Computed values

GW (G₀W₀@PBE) run on L10 AuCu in P4/mmm finished: calculated electronic band gap = 0.00 eV
SOGGA11 run on In4Se5S in No. 8 finished: calculated electronic band gap = 0.97 eV